{"compound": "gas-phase reaction InMe → In + Me", "method": "ωB97M-V//PBE0-D3(BJ)", "remark": "not checked against measurements; spin-orbit coupling is treated only roughly", "bond dissociation enthalpy at 298 K [kJ/mol]": 217.8, "Gibbs energy of reaction at 298 K and 1 bar [kJ/mol]": 185, "Gibbs energy of reaction at 500 K and 1 bar [kJ/mol]": 163, "Gibbs energy of reaction at 700 K and 1 bar [kJ/mol]": 140}
{"compound": "gas-phase reaction ZrCl3(OPh) → ZrCl3 + OPh", "method": "r²SCAN-D4//PBE0-D3(BJ)", "remark": "not checked against measurements", "bond dissociation enthalpy at 298 K [kJ/mol]": 397.5}
{"compound": "the gas-phase reaction Si(iBu)4 → Si(iBu)3 + iBu", "method": "r²SCAN-D4//PBE0-D3(BJ)", "bond dissociation enthalpy at 298 K [kJ/mol]": 329.9}
{"compound": "gas-phase reaction Zr(OMe)4(C2H4) → Zr(OMe)4 + C2H4", "method": "CCSD(T)//PBE0-D3(BJ)", "remark": "not checked against measurements; a ligand is only loosely held", "bond dissociation enthalpy at 298 K [kJ/mol]": 11.3}
{"compound": "gas-phase reaction AlCpCl2 → AlCl2 + Cp", "method": "ωB97M(2)//PBE0-D3(BJ)", "remark": "not checked against measurements", "bond dissociation enthalpy at 298 K [kJ/mol]": 342.3}
{"compound": "gas-phase reaction Ag(hfac)(CO) → Ag(hfac) + CO", "system": "hfac: hexafluoroacetylacetonato", "method": "ωB97M-V//PBE0-D3(BJ)", "remark": "not checked against measurements", "bond dissociation enthalpy at 298 K [kJ/mol]": 84.8, "Gibbs energy of reaction at 298 K and 1 bar [kJ/mol]": 42, "Gibbs energy of reaction at 500 K and 1 bar [kJ/mol]": 11, "Gibbs energy of reaction at 700 K and 1 bar [kJ/mol]": -19}
{"compound": "the gas-phase reaction AlCpMe2 → AlMe2 + Cp", "method": "r²SCAN-D4//PBE0-D3(BJ)", "remark": "not checked against measurements", "bond dissociation enthalpy at 298 K [kJ/mol]": 318.1}
{"compound": "gas-phase reaction Ti(CH2Ph)(NMe2)3 → Ti(NMe2)3 + CH2Ph", "method": "PBE0-D3(BJ)", "bond dissociation enthalpy at 298 K [kJ/mol]": 230.2, "reaction entropy at 298 K and 1 bar [J/(mol K)]": 195}
{"compound": "gas-phase reaction HfPhCl3 → HfCl3 + Ph", "method": "r²SCAN-D4//PBE0-D3(BJ)", "remark": "not checked against measurements", "bond dissociation enthalpy at 298 K [kJ/mol]": 340.6}
{"compound": "gas-phase reaction Fe(chd)(CO)3 → Fe(chd)(CO)2 + CO", "system": "chd: 1,3-cyclohexadiene", "method": "ωB97M-V//PBE0-D3(BJ) in PySCF", "remark": "this method missed its lab check; a ground state's spin is unsure", "bond dissociation enthalpy at 298 K [kJ/mol]": 165.6}
{"compound": "gas-phase reaction Cr(CO)5(PH3) → Cr(CO)4(PH3) + CO", "method": "ωB97M(2)//PBE0-D3(BJ)", "remark": "this method missed its lab check", "bond dissociation enthalpy at 298 K [kJ/mol]": 189.7}
{"compound": "gas-phase reaction Sn(OtBu)4 → Sn(OtBu)3 + OtBu", "method": "ωB97M(2)//PBE0-D3(BJ)", "remark": "not checked against measurements", "bond dissociation enthalpy at 298 K [kJ/mol]": 338.0}